Calculated properties

The (100) surface of Fe4RhPd4 [I4/mmm] (7.9 Å film) was studied in r2SCAN meta-GGA, where its computed band gap E_g equals 0.00 eV.
CaCu3Si2Ge2O12 [C2/m] was studied in optB86b-vdW+U+SOC (remark: doubtful), where its m_e* equals 5.59 m_0.